Simulation summary

non-crystalline InGaZnO₄, Ga atom (bonded to 4 O at 1.83 to 1.86 Å), defect-free, quenched sample 5 / LAK on r2SCAN geometries (remark: such values missed their lab check; a learned potential made the glass) / C_Q(⁷¹Ga): -8.9 MHz